Calculated properties

crystal, symmetry, case, method, result
Ta2NbW3, Cmmm, -2% (001) biaxial strain, DFT-PBEsol, cell volume per atom 16.2 Å3/atom
ZrMoPt4Si6, Pm, under uniaxial strain of -1.5% in the [001] direction, DFT-PBEsol, d_max from Si to its first coordination shell 2.899 Å; mean transverse strain ε_trans 0.466 %